Sn4PbGe3Se8, sheet
functional: DFT (PBE)
formation energy: -0.32 eV atom⁻¹

intermetallic RuNiPtAl₃ [C2/m]
functional: DFT (PBEsol)
formation energy: -0.80 eV atom⁻¹